Simulation summary

Q: What does hybrid DFT (HSE06) give for the (V_Zn–Ga_Zn) defect complex in OZn (charge +1, spin 1, about Cs symmetry, nucleus: Zn with 4 O at 1.93 to 2.01 Å, 2.01 Å from the atom with the most spin, mean of 2 alike) (remark: the isotropic part lacks core polarization)?
A: The ⁶⁷Zn principal hyperfine coupling constant (smallest in magnitude) is -6.75 MHz, the principal component of A(⁶⁷Zn) with the second-largest absolute value is -9.75 MHz and the ⁶⁷Zn principal hyperfine coupling constant (largest in magnitude) is -10.2 MHz.

Q: What does hybrid DFT (HSE06) give for a Li_Zn center in monoclinic GaInO4Zn in P2/m (Ga and Zn ordered in rows, charge +1, spin 1, about C1 symmetry, nucleus: Zn with 4 O at 1.94 to 1.98 Å, 2.54 Å from the atom with the most spin) (remark: the isotropic part lacks core polarization)?
A: The ⁶⁷Zn principal hyperfine coupling constant (smallest in magnitude) is -7.05 MHz, the principal component of A(⁶⁷Zn) with the second-largest absolute value is -9.60 MHz and the ⁶⁷Zn principal hyperfine coupling constant (largest in magnitude) is -10.1 MHz.

Q: What does hybrid DFT (HSE06) give for the (F_i–Zn_Si) defect complex in Si (charge +1, spin 1, about Cs symmetry, nucleus: Zn with 1 F at 2.09 Å and 3 Si at 2.42 to 2.44 Å, part of the defect, 2.44 Å from the atom with the most spin) (remark: the ground state is unsure; not fully relaxed; sensitive to the k-mesh; the isotropic part lacks core polarization)?
A: The ⁶⁷Zn principal hyperfine coupling constant (smallest in magnitude) is -32.8 MHz, the principal component of A(⁶⁷Zn) with the second-largest absolute value is -33.1 MHz and the ⁶⁷Zn principal hyperfine coupling constant (largest in magnitude) is -51.8 MHz.